DFT results

Calculations on the reaction CF3C2H4SH → C3H4F3S* + H* (by S-H scission, with the H going to the surface's N) on bare TiN(100) (1.16 nm² cell) with r2SCAN+rVV10 yield a length of the new H-N bond in the product of 1.05 Å.